Compound	System	Theory	Entropy relative to the separated reactants at 298 K and 1 bar [J/(mol K)]	Hirshfeld partial charge summed over the first reactant's atoms [e]
ScBr3·(CH3)2NNH2 adduct preceding gas-phase protolysis to Sc(CH3N(CH3)NH)Br2 and HBr	singlet state	ωB97X-D3(BJ)	-170.0	-0.47